Calculated properties

When COOH* → CO* + OH* on Hf/N-terminated HfN(100) is calculated with rev-vdW-DF2, the C-O distance in the transition state (breaking bond) is 1.51 Å, the magnitude of the transition state's imaginary frequency (rigid slab) is 57 cm-1, the net Bader charge on the adsorbate in the transition state is -0.87 e and the zero-point correction to the forward barrier is -0.05 eV.

We ran r²SCAN+rVV10 on a Cr adatom on Rh(100) (remark: the program warned about an electronic state; functionals disagree on its spin) and found that its distance to the nearest Rh atom (at its lowest site) is 2.53 Å, its height above the clean surface's outermost atom (at its lowest site) is 1.70 Å, its Bader charge (at its lowest site) is 0.76 e and its magnitude of its Hirshfeld spin moment (at its lowest site) is 3.76 μB.

We ran transition-state theory with Eckart tunneling on CCSD(T)//ωB97X-D3(BJ) on the gas-phase ligand exchange SiF4 + SiCl4 → SiClF3 + SiCl3F (remark: not checked against measurements) and found that its log10 of the rate constant in cm³ molecule⁻¹ s⁻¹ (100 °C, high-pressure limit) is -41.0, its log10 of the rate constant in cm³ molecule⁻¹ s⁻¹ (200 °C, high-pressure limit) is -35.3, its log10 of the rate constant in cm³ molecule⁻¹ s⁻¹ (300 °C, high-pressure limit) is -31.6 and its log10 of the rate constant in cm³ molecule⁻¹ s⁻¹ (400 °C, high-pressure limit) is -28.9.

When a Ga atom (bonded to 5 O at 1.86 to 2.06 Å) (the higher in coupling of 2 such) in amorphous indium gallium oxide with an atomic In:Ga ratio of 1:2 (pristine, quenched model 8) is calculated with DFT (r2SCAN) (remark: such values missed their lab check; a learned potential made the glass), the quadrupole coupling C_Q of ⁷¹Ga is -10.0 MHz and the field-gradient asymmetry η is 0.21.

When a surface Al atom (bonded to 6 Al, and to N of the adsorbate; 0.9 Å above the adsorbate-free surface's top heavy atom) beside intact adsorbed HfCp(NMe2)3 on bare Al(111) (coverage 0.91 per nm²) is calculated with PBEsol ΔSCF on r²SCAN+rVV10 geometries (remark: its lab check passed, but had no case like this), the core-level Al 2p3/2 binding energy (from the Fermi level, calibrated to one measured line) is 73.11 eV and the core-level Al 2p3/2 binding-energy shift (relative to the substrate's own line) is 0.47 eV.

We ran DFT (r2SCAN) on substitutional Te on the O site (TeO) in monoclinic Ga2O3 (O site (3 × Ga, 1.84–1.94 Å), q = +2) and found that its Bader charge of O (one atom 3.0 Å from the defect's centre) is -1.31 e, its Bader charge of O (mean over 3 atoms 3.1 Å from the defect's centre) is -1.28 e, its Bader charge of Ga (one atom 3.1 Å from the defect's centre) is 1.90 e, its Bader charge of O (mean over 2 atoms 3.2 Å from the defect's centre) is -1.31 e, its Bader charge of Ga (one atom 3.2 Å from the defect's centre, the lower in value of 2 sorts there) is 1.90 e and its Bader charge of Ga (one atom 3.2 Å from the defect's centre, the higher in value of 2 sorts there) is 2.00 e.

We ran r²SCAN+rVV10 on the ligand transfer F* + Al(CH3)2(OCH3) → OCH3* + AlF(CH3)2, which hands OCH3 to a top Zn atom (originally bonded to 4 F and 1 O) on fluorinated wurtzite ZnO(10-10) with 11.9 F/nm² (surface area of 1.34 nm² per cell) (remark: not checked against measurements; other bonds change too; the surface is metastable, as it has a lower form) and found that its reaction energy (from the separated reactants to the separated products) is -0.64 eV, its reaction energy (from the separated reactants to the adsorbed products, before desorption) is -2.37 eV and its desorption energy of the gaseous product is 1.73 eV.

We ran HSE06 on r²SCAN geometries on an O vacancy with one H 2.7 Å away (charge 0; as H on metal; the missing O was bonded to 1 In, 1 Ga and 2 Zn; the metals nearest to the vacant site are Ga at 1.7 Å, In at 2.0 Å, Zn at 2.8 Å, Zn at 3.0 Å and Zn at 3.0 Å) in In-Ga-Zn oxide (amorphous, 3:1:2 metal atomic ratio) (remark: not checked against measurements; a learned potential made the glass; it may ionize in a larger cell; this form is never the stable one in HSE06) and found that its standard deviation of the whole ESR pattern from In, Ga and H hyperfine splittings is 91.6 mT, its standard deviation of the whole ESR pattern from In, Ga and H hyperfine splittings (without the nucleus that adds most) is 53.0 mT and its participation ratio of the spin (as a share of a cell of about 170 atoms) is 0.038.